First-principles data

crystal & case & functional & remark & defect-induced initial-state O 1s core-level shift for one atom 3.4 Å from the defect center [eV] & defect-induced initial-state Si 2p core-level shift for one atom 3.5 Å from the defect center [eV] & defect-induced initial-state O 1s core-level shift for one atom 3.5 Å from the defect center [eV] & defect-induced initial-state Si 2p core-level shift for one atom 3.7 Å from the defect center [eV] & defect-induced Si 2p XPS binding energy shift in the initial-state approximation for the one atom of the lower-valued of 2 types located 3.8 Å from the center of the defect [eV] & change in Si 2p binding energy on introducing the defect (initial-state model, 2-atom average for the higher-valued of 2 kinds of site 3.8 Å from the defect centre) [eV] \\
\hline
SiO$_2$ on (110) silicon & Si vacancy (charge -1; spin moment 1 μB; 1.0 Å into the Si from the interface; nearest its centre are O at 1.5 Å, Si at 2.1 Å and Si at 2.2 Å) in a stack & PBEsol on HSE06 geometries & atoms' shifts narrowly missed their lab check; one small model of the interface & -0.22 & 0.04 & -0.07 & -0.35 & -0.45 & -0.36 \\